At the r2SCAN level, ZrSc3O (R3m) (remark: the magnetic order is undecided) shows a net magnetic moment μ of 0.0 μB per atom.